* amorphous Ge26Si19Se55: r2SCAN with HSE06's shift (remark: a learned potential made the glass) index of refraction (n) for 1550 nm light 2.764
* a-Sn-Ge-O (cation ratio Sn:Ge = 71:29): r2SCAN (remark: a learned potential made the glass) static dielectric constant 13.3
* amorphous aluminum lanthanum magnesium oxide (Al0.69La0.2Mg0.11O1.445): r2SCAN with HSE06's shift (remark: a learned potential made the glass) index of refraction (n) for 633 nm light 1.770
* a-IWO (In:W = 91:9): r2SCAN+rVV10 (remark: a learned potential made the glass) mass density ρm 7.010 g/cm³, Young modulus 105 GPa, avg. CN of cations 5.66, average bond length 2.131 Å, formation energy -1.85 eV/atom